At the transition-state theory on optB88-vdW//r2SCAN+rVV10 level, the reaction HfCl4 → HfCl3* + Cl* at a full inhibitor layer of butylphosphonic acid (bound by BuPO3H2 → PC4H10O3* + ½ H2; 5.4 per nm²), less one molecule per cell, on clean Cu(111) (1.48 nm² periodic slab, gas held at 10 Pa) (remark: not checked against measurements; from a constrained structure, not a true saddle; the inhibitors move aside, over an unknown barrier; the reference layer relaxed to a lower form; the top may be a constrained point on the way into the layer; with estimated vibrations) shows a log10(r_net / s⁻¹) per site at 150 °C, competing reactions neglected of -6.2, a log10(r_net / s⁻¹) per site at 250 °C, competing reactions neglected of -5.1 and a log10(r_net / s⁻¹) per site at 350 °C, competing reactions neglected of -4.4.
According to transition-state theory on HSE06-D3(BJ)//r2SCAN+rVV10, the reaction C2H5S* → C2H4 + S* + H* at a full inhibitor layer of ethanethiol (bound by EtSH + OH* → C2H5S* + H2O; 4.5 per nm²) on a-Al2O3 with a surface OH coverage of 7.2 per nm² (1.11 nm² surface unit cell) (remark: r2SCAN+rVV10 missed its lab check on layers' densities and losses; one patch of a glass that a learned potential made; the slab has a lower form; with estimated vibrations) has a log10(r_net / s⁻¹) per site at 150 °C, competing reactions neglected of -15.2, a log10(r_net / s⁻¹) per site at 250 °C, competing reactions neglected of -9.7, a log10(r_net / s⁻¹) per site at 350 °C, competing reactions neglected of -6.0 and a log10(r_net / s⁻¹) per site at 450 °C, competing reactions neglected of -3.3.
At the transition-state theory on r2SCAN+rVV10 level, the reaction O-H* + RuCpEt(CO)2 → O-Ru(C5H5)(CO)2* + C2H6 (RuCpEt(CO)2 = dicarbonyl(cyclopentadienyl)(ethyl)ruthenium) at a full inhibitor layer of (dimethylamino)trimethylsilane (bound by SiMe3(NMe2) + H* → SiC3H9* + C2H7N; 0.7 per nm²) on methylated a-SiO2 representing SiOCH, with surface densities of 2.8 nm⁻² for Si-CH3 and 1.4 nm⁻² for OH (1.45 nm² periodic slab, gas held at 10 Pa) (remark: not checked against measurements; a higher saddle may lie on the way; an unconfirmed saddle; one patch of a glass that a learned potential made; the slab may have a lower form; with estimated vibrations) shows a log10(r_net / s⁻¹) per site at 150 °C, competing reactions neglected of -27.5, a log10(r_net / s⁻¹) per site at 250 °C, competing reactions neglected of -22.5 and a log10(r_net / s⁻¹) per site at 350 °C, competing reactions neglected of -19.1.
According to transition-state theory on ωB97M-V//r2SCAN+rVV10, the reaction [C4H10N]H* + Hf(NMe2)4 → [C4H10N]Hf(NMe2)3* + HNMe2 (Hf(NMe2)4 = tetrakis(dimethylamido)hafnium) at a full inhibitor layer of butylamine (bound by BuNH2 → C4H11N*; 1.7 per nm²), less one molecule per cell, on a-Si3N4 with 4.3 NH2/nm² and 4.3 NH/nm² (1.16 nm² periodic slab, gas held at 10 Pa) (remark: not checked against measurements; its edge-sharing tetrahedra may be unusually reactive; one patch of a glass that a learned potential made; the slab has a lower form; with estimated vibrations) has a log10(r_net / s⁻¹) per site at 150 °C, competing reactions neglected of -0.3, a log10(r_net / s⁻¹) per site at 250 °C, competing reactions neglected of -0.5 and a log10(r_net / s⁻¹) per site at 350 °C, competing reactions neglected of -1.5.